Calculated properties

According to one-shot HSE06 on r2SCAN+rVV10 orbitals and geometries, a T-phase (P42/nmc) HfO₂ (110) film with 6 layers of metal ions and vacuum on both sides (top and bottom surfaces each with 1 × (3 O removed, 2 N put in their place) per 26 Å² in-plane cell, indices in the 3.6 × 3.6 × 5.2 Å basis) (remark: not checked against measurements; it may have no barrier to the lower form; the bare film was held to its symmetry; only metastable) has a ΔE per 3 O → 2 N substitution (vs. bare film, NH₃ in, H₂O out, negative if favorable) of 4.278 eV and a change in ionization potential relative to the bare film (from the bulk VBM, averaged over both surfaces) of 0.20 eV.